{"formula": "La3Pt4In2Ge2", "sg": "P-3m1", "xc": "DFT (r2SCAN)", "N(EF) including spin-orbit coupling [per eV per atom]": 0.43}
{"formula": "triclinic PdSBrCl", "sg": "P-1, triclinic", "xc": "r²SCAN+rVV10", "atomic volume [Å³/atom]": 23}
{"formula": "monoclinic Fr3Fe2Br8", "sg": "Cm, monoclinic", "xc": "r²SCAN+U+rVV10 shifted to the HSE06 gap", "static index of refraction (electronic only)": 1.80, "high-frequency dielectric constant": 3.25, "RI at 589 nm": 1.86, "long-wavelength birefringence": 0.027, "birefringence at 589 nm": 0.020, "direct absorption onset at α = 1 μm⁻¹ [eV]": 1.28}
{"formula": "IrSF", "sg": "P3m1", "xc": "r²SCAN shifted to the HSE06 gap with spin–orbit coupling", "static index of refraction (electronic only)": 2.84, "high-frequency dielectric constant": 8.09, "RI at 589 nm": 3.17, "long-wavelength birefringence": 0.790, "birefringence at 589 nm": 1.048, "direct absorption onset at α = 1 μm⁻¹ [eV]": 2.65}
{"formula": "hexagonal CaS", "sg": "P6_3/mmc, hexagonal", "xc": "DFT (r2SCAN)", "B/G ratio": 1.51, "longitudinal acoustic velocity [km s⁻¹]": 6.67, "S-wave velocity VS [km s⁻¹]": 3.95, "average speed of sound [km s⁻¹]": 4.38, "Debye temperature TD [K]": 456, "minimum lattice contribution to the thermal conductivity [W/m-K]": 0.99}
{"formula": "cubic AuIn5S8", "sg": "F-43m, cubic", "xc": "r²SCAN shifted to the HSE06 gap", "absorption coefficient at 589 nm from direct transitions [per μm]": 4.6, "photovoltaic efficiency limit of a 0.5 μm film from direct optical transitions [%]": 13.4}
{"formula": "monoclinic CH5ClNO3PZn", "sg": "P2_1/c, monoclinic", "xc": "r²SCAN+rVV10", "CBM effective mass [m_e]": 0.68}
{"formula": "hexagonal Ti3Rh3Ge2Si", "sg": "P-62m, hexagonal", "xc": "DFT (r2SCAN)", "Im ε_inter at ħω = 0.5 eV": 47, "Im ε_inter at ħω = 0.75 eV": 31, "Im ε_inter at ħω = 1 eV": 29, "Im ε_inter at ħω = 1.25 eV": 27, "Im ε_inter at ħω = 1.5 eV": 27, "Im ε_inter at ħω = 2 eV": 22}